Simulation summary

crystal  method  titanium-nitrogen distance in the activated complex (bond being broken) [Å]  TS imaginary mode frequency with a frozen slab (absolute value) [1/cm]  Bader charge on the adsorbate in the transition state (net) [e]  change in forward activation energy on including zero-point energy [eV]
reaction Ti(N(CH3)2)3(Cp)* → Ti(N(CH3)2)2(Cp)* + N(CH3)2* on Si-terminated C54-TiSi2(111)  rev-vdW-DF2  3.38  39  -0.22  -0.03
Ti(NH)Cl₃* dissociation into TiCl₃* and NH* on the N/Ti-terminated TiN(100) surface  rev-vdW-DF2  3.22  23  -1.28  -0.02
Ti(N(CH₃)₂)Cl₂(ad) → TiCl₂(ad) + N(CH₃)₂(ad) on Al₃Ti(110) (Al-terminated)  rev-vdW-DF2  3.23  145  -1.25  -0.03
the reaction Ti(N(CH3)2)2* → Ti(N(CH3)2)* + N(CH3)2* on Al-terminated γ-TiAl(110)  rev-vdW-DF2  2.94  125  -0.81  -0.04